First-principles data

a-HfO2 (6.7 OH/nm²), O atom (in a molecule with no bond to the surface; bonded to H and S; donating an H bond to O) of intact adsorbed MeSO3H, at a coverage of 0.84/nm² / HSE06 ΔSCF on r²SCAN+rVV10 geometries (remark: its lab check passed, but had no case like this; one small patch, and a learned potential made the glass; at best metastable, as a reacted form is lower) / O 1s BE (vs. E_vac of the adsorbate-free surface, one-point calibration to experiment) 537.71 eV / oxygen 1s core-electron binding energy shift (ΔCEBE) from the same level in the substrate 3.36 eV
cubic (zinc blende) ZnO with 4.17 cation% substitutional Na and compensating O vacancies (2.08% of O sites), no applied stress, one SQS realization with cell contents Zn46Na2O47 / r²SCAN+rVV10 / effective coordination number of Zn 3.9 / mean bond length of zinc atoms 1.961 Å / effective coordination number of Na 3.5 / mean bond length of sodium atoms 2.183 Å / effective coordination number of O 3.9 / mean bond length of oxygen atoms 1.964 Å
slab of hexagonal wurtzite Al0.86Sc0.14N(0001) in contact on both sides with the N-terminated surface of short-circuited WN(0001) electrodes, 8 cation monolayers (ML), ordered zigzag-chain arrangement of the rarer cation, NiAs-type WN lattice-matched to the film by strain, ideal abrupt interfaces, one domain, counting starts at the interface at the tail of P / r²SCAN+rVV10 (remark: not checked against measurements; an electrode reconstructed) / cation ⟨q_Bader⟩ in cation layer 1 2.33 e / cation ⟨q_Bader⟩ in cation layer 2 2.32 e / cation ⟨q_Bader⟩ in cation layer 3 2.32 e / cation ⟨q_Bader⟩ in cation layer 4 2.32 e / cation ⟨q_Bader⟩ in cation layer 5 2.32 e / cation ⟨q_Bader⟩ in cation layer 6 2.32 e
H in place of one Ni atom 3.8 Å below the Ni-terminated δ-Ni2Si(100) surface, axes b < a < c, H sits at the side of the vacancy, whose formation is included / rev-vdW-DF2 / height of the hydrogen atom over the uppermost atoms of the pristine surface -3.77 Å / off-site displacement of H 1.26 Å / minimum H–Ni interatomic distance 1.60 Å / minimum H–Si interatomic distance 1.94 Å / H Bader charge -0.22 e / largest shift in a host atom's position 0.16 Å
gaseous ScCp2Br, name: bromobis(cyclopentadienyl)scandium / B2GP-PLYP-D3(BJ)//ωB97X-D3(BJ) (remark: not checked against measurements) / vertical ionization potential 8.09 eV / AIE 8.03 eV / vertical first electron affinity 0.41 eV / electron affinity (adiabatic) 0.63 eV / VDE (anion) 0.67 eV
the gas-phase protolysis SiHCl2N(CH3)2 + HCl → SiCl3N(CH3)2 + H2 / CCSD(T)//ωB97X-D3(BJ) (remark: the same calculation in ωB97M-V missed its lab check on activation energies) / activation enthalpy at 298 K relative to the separated reactants on the singlet surface 159.1 kJ/mol
a single Cu adatom at an A step (with a square microfacet) of Os(0001) / transition-state theory on RPBE with r²SCAN+rVV10's prefactor (remark: the same calculation in r2SCAN+rVV10 missed its lab check on barriers) / rate constant k(25 °C) per path for descent of the step by hopping 1.7e+09 s⁻¹ / rate constant k(100 °C) per path for descent of the step by hopping 7.3e+09 s⁻¹ / rate constant k(250 °C) per path for descent of the step by hopping 3.8e+10 s⁻¹ / rate constant k(400 °C) per path for descent of the step by hopping 9.5e+10 s⁻¹
diamond cubic Si, defect pair of a substitutional boron impurity and a substitutional gallium impurity (B_Si–Ga_Si), μ_tot(q = 0) = 0 μB, μ_tot(q = -1) = 1 μB / hybrid DFT (HSE06) (remark: the spin is unsure; such energies were too low in their lab check) / vertical transition energy for radiative electron capture, initial charge state 0 0.50 eV / vertical photoionisation energy for hole release from charge state 0 0.64 eV